Computed values

At the PBEsol level, P substituting for C (site 2 of 4) in NbSi3C4 (P3m1) (1 in 16) shows a ΔE_sub of 0.47 eV.